DFT results

Within r2SCAN, C54 TiGe2 (space group Fddd, #70) is found to have a bulk modulus B of 122 GPa.
Y2Co5B4 (space group Fmmm, #69) was studied in r2SCAN, where its bulk modulus B equals 192 GPa.
Within r2SCAN, TaRe (space group Pm-3m) is found to have a bulk modulus B of 299 GPa.
TaNiTe2 (space group Pmna, #53) was studied in r²SCAN+rVV10, where its bulk modulus B equals 46 GPa.
Within r2SCAN, Al2CS (space group R-3m) is found to have a bulk modulus B of 43 GPa.
Ag2In2SeS3 (space group C2, #5) was studied in r²SCAN+rVV10, where its bulk modulus B equals 58 GPa.
Mg6TiO8 (space group Fm-3m, #225) was studied in r²SCAN+rVV10, where its bulk modulus B equals 151 GPa.
Within r2SCAN, rocksaline MgWN2 is found to have a bulk modulus B of 279 GPa.
A15 V3Sb was studied in r2SCAN, where its bulk modulus B equals 188 GPa.
AsTe5 (space group Cmmm, #65) was studied in r²SCAN+rVV10, where its bulk modulus B equals 51 GPa.
Within r2SCAN, Rb2SrCl4 (space group Pbam, #55) is found to have a bulk modulus B of 17 GPa.
RbCuO (space group I4/mmm, #139) was studied in r2SCAN, where its bulk modulus B equals 31 GPa.
CuCdF4 (space group I4/mcm) was studied in r2SCAN, where its bulk modulus B equals 104 GPa.
InAsO3 (space group Pnma, #62) was studied in r2SCAN, where its bulk modulus B equals 124 GPa.
Within r2SCAN, ordered ScSe0.25S0.75 (space group Cmmm, #65) is found to have a bulk modulus B of 100 GPa.
NbMn2NiP2 (space group Pmc21) was studied in r2SCAN, where its bulk modulus B equals 150 GPa.